DFT results

CaSn₃Ta₄O₁₄ (R3̄m, No. 166) | SCAN (remark: doubtful: it includes the strain energy of another functional's geometry) | excess enthalpy over a mechanical mixture of Fd3̄m Ca₂Ta₂O₇ and Fd3̄m Sn₂Ta₂O₇ -2.774 meV per atom
Ca3SnTa4O14 (R-3m) | SevenNet-0 (machine-learned potential) (remark: doubtful: the cell and its end members may not have kept one structure) | excess enthalpy over a mechanical mixture of Fd3̄m Ca₂Ta₂O₇ and Fd3̄m Sn₂Ta₂O₇ -4.636 meV per atom